Formula	System	Method	Remark	net growth per cycle (GPC) of Rh at 400 °C [atoms/nm²]
Rh thermal ALD process [RhCl(CO)2]2/O2 on Rh(111)	doses: 10 Pa for 2 s then 100 Pa for 10 s, with 5 s purges	a mean-field microkinetic model on optB88-vdW//rev-vdW-DF2 (worse than guessing on published processes)	this model missed its lab check; the model has no sink for the precursor's carbon, so any that stays limits growth; unlimited, CVD-like growth from an endless supply of gas	200